Task: estimate the PBE result for TiSiO₄ (titanium orthosilicate) (I4̄, No. 82) (+0.5% isotropic strain within the (110) plane) (remark: doubtful: differences from other cells or methods may come from unequal k-meshes, smearings or other settings).
Answer: average electron effective mass 4.03 mₑ

Q: What does MACE-MPA-0 (machine-learned potential) give for VTaO₄ (I4̄m2, No. 119) (-2% isotropic strain within the (110) plane)?
A: The volume is 12.6 Å³/atom.